Simulation summary

compound, space group, system, theory, remark, result
Ag3TeSe3Br, R3m, "As substituting for Se, 1 in 12", PBEsol, "doubtful: the moment doesn't fit the electron count, so bands are partly filled on this k-mesh", total spin magnetic moment of the cell 0.751 Bohr magnetons; highest spin magnetic moment among all atomic sites 0.208 Bohr magnetons
AuCu2In4, C2/m, -, r²SCAN+SOC, -, D(E) averaged from about 0.2 eV below to about 0.2 eV above EF 0.360 states/eV per atom
Ca5CdCu2, Fmmm, "Al replacing Cd, site fraction 1/4", HSE06, -, D(E) averaged from about 0.4 eV below to about 0.4 eV above EF 0.551 states/eV per atom
AlO4W, Cmmm, "K replacing W, site fraction 1/4", PBEsol, -, substitution energy E_sub 4.7 eV
MgCo, Fd-3m, "Cu substituting for Co (site 1 of 2), 1 in 12", LDA, -, D(E) averaged from about 0.4 eV below to about 0.4 eV above EF 1.073 states/eV per atom; spin polarisation of the electronic states near the Fermi level -17.54 %; total spin magnetic moment of the cell 4.634 Bohr magnetons; highest spin magnetic moment among all atomic sites 0.698 Bohr magnetons
Ti2RuSi2, -, "(100) film, about 9 Å thick (on the ordered crystal's own axes), with Ta for the outermost Ti", rev-vdW-DF2, -, D(E) averaged from about 0.2 eV below to about 0.2 eV above EF 0.516 states/eV per atom
CaCu4In, F-43m, -, TM, -, D(E) averaged from about 0.4 eV below to about 0.4 eV above EF 0.434 states/eV per atom
(0001)-oriented Mo6V surface, R-3m, 12.6 Å thick film, HISS, -, work function Φ 3.9 eV